Simulation summary

Within PET-MAD-S 1.6 (machine-learned potential), tetragonal Ca3Hf3Si2C2 (P-4m2, #115) (remark: without LO-TO splitting) is found to have a top zone-centre optical mode of 680 cm⁻¹. Within r²SCAN, orthorhombic ordered Ge0.5Si0.5O2 (Imm2, #44) (at a pressure of 5 GPa) is found to have a volume per atom of 16 A^3/atom.